First-principles data

| Compound | Symmetry | System | Method | Surface energy [J/m²] |
|---|---|---|---|---|
| (100) CaV$_4$O$_{10}$ surface | No. 39 | outermost layer a half-occupied layer of O, subsurface VO | DFT (r2SCAN) | 0.55 |
| YCu4Al8 | I4/mmm | (110) surface, ending in half a plane of YCu2 over 2 Al | DFT (r2SCAN) | 1.48 |
| (111) TcAl$_6$ surface | No. 63 | outermost layer Al, subsurface Al and 2 Al | DFT (r2SCAN) | 1.34 |
| Co2TiGe | Fm-3m | (111) surface, ending in half a plane of Ti over Co | DFT (r2SCAN) | 2.80 |
| Mg2SeS | R-3m | (10-11) surface, ending in half a plane of S over Mg | DFT (r2SCAN) | 0.75 |
| (100) LaCoSb$_2$ surface | No. 129 | outermost layer LaCoSb$_2$, subsurface LaCoSb$_2$ | DFT (r2SCAN) | 0.91 |
| (01-2) Y$_4$Zr$_3$O$_{12}$ surface | No. 2 | outermost layer 3 O, subsurface O | DFT (r2SCAN) | 0.99 |
| Na4OI2 | I4/mmm | (001) surface, ending in I over Na | DFT (r2SCAN) | 0.11 |
| (100) LaSbTe surface | No. 129 | outermost layer a half-occupied layer of LaSbTe, subsurface LaSbTe | r2SCAN+rVV10 | 0.97 |
| (100) Pb$_2$MoO$_5$ surface | No. 12 | outermost layer O, subsurface Mo | DFT (r2SCAN) | 0.38 |
| (100) Zr$_2$CoH$_5$ surface | No. 130 | outermost layer H, subsurface Zr | DFT (r2SCAN) | 2.05 |
| (111) Ni$_2$NbSn surface | No. 225 | outermost layer a half-occupied layer of Sn, subsurface Ni | DFT (r2SCAN) | 1.48 |